Calculated properties

AgCd2GaO4 (I-42m) by HSE06 -> atomic volume 15 A^3/atom
CaLu3Au4 (Im-3m) by r²SCAN -> atomic volume 22 A^3/atom